DFT results

Within r²SCAN, Sr3GaN3 (space group No. 176) is found to have a K_0 of 67 GPa.

CsMoN2 (space group No. 57) was studied in r²SCAN, where its V/N equals 20.4 Å³ per atom.

Within r²SCAN, Y5Ir3(3 2 1) surface (space group No. 130) is found to have a work function φ of 3.18 eV.

Within r²SCAN+rVV10, AgHg2GaTe4 (space group I-42m) is found to have a V/N of 32.5 Å³ per atom.

Li7O2Br2Cl (space group No. 139) was studied in r²SCAN, where its crystal density equals 2.82 g/cc, its energy above the convex hull of competing phases equals 17 meV atom⁻¹ and its E_coh equals 3.62 eV atom⁻¹.

Nb3S2 (space group No. 139) was studied in r²SCAN+rVV10, where its E_form equals -0.89 eV atom⁻¹.

Within HSE06+MBD-FI (on r²SCAN+rVV10's structures), AsPO4 (space group No. 62) (scheme: MBD-FI, parts: layers) is found to have a HSE06+MBD-FI exfoliation energy of 47.1 meV/Å².

Within r²SCAN, Sm2Pd5Cu5(2 0 1) surface (space group No. 65) is found to have a surface energy γ of 1.50 J/m².

SiTe (space group No. 36) was studied in HSE, where its calculated E_g^dir equals 1.08 eV and its calculated E_g (with SOC) equals 0.92 eV. Experimentally, SiTe (amorphous) has an optical gap of 1.24 eV (mobility edge to mobility edge transition, pump-probe reflectivity).

Within r²SCAN, ZrAs2(0 0 1) surface (space group No. 62) is found to have a surface energy γ of 1.11 J/m².

Within r²SCAN, ScMg3Au2 (space group Pmc21) is found to have a magnetization M of 0.00 μB per atom.

A neutral vacant nickel site in Sc3Ni4Si4 (space group No. 71) (Ni-rich) was studied in r²SCAN, where its E_form equals 2.27 eV.

In2AsP (space group P-4m2) (carriers: electrons) was studied in HSE, where its minimum vertical separation between the two lowest conduction bands near the CBM (HSE06, up to 5 eV) equals 1.34 eV.

Bi2InNbO7 (space group Pmna) was studied in HSE, where its calculated electronic band gap equals 3.08 eV. Measurements on Bi2InNbO7 (Fd-3m) find an optical gap of 2.7 eV (powder, diffuse reflectance).

Within HSE, ZrSnO4 (space group Cmmm) is found to have a calculated electronic band gap of 3.96 eV.

MgZn2-type YRe2(0001) surface was studied in BEEF-vdW, on RPBE's structures, where its BEEF-vdW oxygen adsorption energy E_ads equals -2.23 eV.